| compound | case | method | remark | min(a, b, c) [Å] | median cell edge length [Å] | longest lattice parameter [Å] | V/Z [Å^3] | maximum atomic displacement from ideal positions [Å] |
|---|---|---|---|---|---|---|---|---|
| 16-formula-unit anatase TiO2 cell containing 1 substitutional Dy_Ti and 1 interstitial H_i | lowest in energy of the configurations tested, no applied stress, space group Pm | r2SCAN+rVV10 | not checked against measurements | 3.795 | 3.799 | 9.723 | 35.04 | 0.56 |